Calculated properties

formula & space group & system & method & formation enthalpy [eV atom⁻¹] \\
\hline
Sn4GeTe4Se & R3m & - & r2SCAN meta-GGA & -0.23 \\
monoclinic CoO₆Sr₂W & - & - & r2SCAN+U & -2.63 \\
Al₄W₁₁ & P1̄ & - & r2SCAN meta-GGA & -0.01 \\
NO₂Zr₅ & C2/c & - & DFT-LDA & -2.08 \\
Ca₇Co₆O₁₉ & P1 & - & r2SCAN meta-GGA & -2.06 \\
Y3Pd5 & P-62m & - & r2SCAN+rVV10 & -0.89 \\
Ba₁₂In₃O₄ & Im3̄ & - & r2SCAN+rVV10 & -1.41 \\
As₄Be₇P₁₂Si₈Zn & P1 & - & HSE06 hybrid DFT & -0.40 \\
GeSiS4 & P21/c & - & r2SCAN meta-GGA & -0.57 \\
Ga₂Pd₅ & Pnma & without spin polarization & r2SCAN meta-GGA & -0.56 \\
Au₇Sb & Fm3̄m & - & r2SCAN meta-GGA & 0.08 \\
CsIn2Br3 & Cmcm & - & r2SCAN+rVV10 & -1.12 \\